Li2BeCl4 (Pnma) was studied in DFT (r2SCAN), where its bulk modulus K equals 26 GPa. Within DFT (r2SCAN), ordered Hf0.5Ti0.5Zn (P4/mmm) is found to have a bulk modulus K of 125 GPa. Within DFT (r2SCAN), Ga4Al (P4/mmm) is found to have a bulk modulus K of 60 GPa. Within r²SCAN+rVV10, TiAsS4 (P2/m) is found to have a bulk modulus K of 39 GPa. Within r²SCAN+rVV10, Ba2MgAg3Sb4 (P-4m2) is found to have a bulk modulus K of 56 GPa. Within r²SCAN+U, SrCr(AsO4)2 (C2/m) is found to have a bulk modulus K of 70 GPa. Within DFT (r2SCAN), HfZrGe2 (Pmc21) is found to have a bulk modulus K of 135 GPa. Within DFT (r2SCAN), SrLa2Sn2 (P4/mbm) is found to have a bulk modulus K of 47 GPa. Within DFT (r2SCAN), AlMoSbO6 (P-31c) is found to have a bulk modulus K of 229 GPa. ordered Hf0.5Ti0.5Zn2 (Pmmm) was studied in DFT (r2SCAN), where its bulk modulus K equals 116 GPa. Sm2Zn6Ge3 (P-62m) was studied in DFT (r2SCAN), where its bulk modulus K equals 88 GPa. Sr2ScRh4Sb3 (P-4m2) was studied in DFT (r2SCAN), where its bulk modulus K equals 104 GPa. MoO3 (Pc) was studied in DFT (r2SCAN), where its bulk modulus K equals 34 GPa. V6O13 (Cm) was studied in r²SCAN+U, where its bulk modulus K equals 171 GPa. RhPSe (P21/c) was studied in DFT (r2SCAN), where its bulk modulus K equals 146 GPa. Within r²SCAN+rVV10, beta-BiI is found to have a bulk modulus K of 16 GPa.